Computed values

We ran r²SCAN+rVV10 on CsRbSnTe3 (P-1) and found that its V_zz(Cs) is -5.45 ×10²¹ V/m², its asymmetry parameter of the electric field gradient at Cs is 0.87, its magnitude of the Cs quadrupole coupling constant is 0.452 MHz, its max. NQR freq. (Cs) is 0.089 MHz, its V_zz(Rb) is 1.44 ×10²¹ V/m² and its asymmetry parameter of the electric field gradient at Rb is 0.63.

We ran r²SCAN+rVV10 on MoSeS (P6̄m2, hexagonal) and found that its V_zz(Se) is -9.95 ×10²¹ V/m², its asymmetry parameter of the electric field gradient at Se is 0.00, its V_zz(S) is -5.78 ×10²¹ V/m², its asymmetry parameter of the electric field gradient at S is 0.00, its magnitude of the S quadrupole coupling constant is 9.69 MHz and its max. NQR freq. (S) is 4.85 MHz.